{"compound": "Ir7Rh3 (010) surface", "space_group": "C2/m, No. 12", "system": "3.8 Å film", "method": "PBEsol", "WF [eV]": 5.7}
{"compound": "Zn2NBr", "space_group": "Pna21", "system": "C substituting for N, 1 in 8", "method": "LDA", "total magnetic moment per cell [μ_B]": 1, "largest atomic spin magnetic moment [μ_B]": 0.607}